Computed values

| Formula | System | Method | Remark | ¹⁷O QCC (C_Q) [MHz] |
|---|---|---|---|---|
| amorphous In-Zn oxide (In:Zn = 1:2) | O atom (bonded to 1 In and 3 Zn; 3.73 Å from the defect) at an O vacancy (charge 0; the missing O was bonded to 2 In and 1 Zn; nearest metals In at 1.6 Å, Zn at 1.6 Å, In at 2.1 Å, Zn at 2.9 Å and Zn at 3.2 Å) | HSE06 on r2SCAN geometries | such values missed their lab check; a learned potential made the glass | 2.92 |
| amorphous In-Ga-Zn oxide (In:Ga:Zn = 1:4:1) | O atom (bonded to 2 In and 2 Zn; to 2 In and 1 Zn without the defect; 2.86 Å from the defect) at an O vacancy (charge 0; the missing O was bonded to 1 Ga and 2 Zn; nearest metals Zn at 1.5 Å, Ga at 1.7 Å, Zn at 1.9 Å, Ga at 3.2 Å and In at 3.6 Å) | LAK on r2SCAN geometries | such values missed their lab check; a learned potential made the glass; includes a lasting rearrangement of the glass | -3.15 |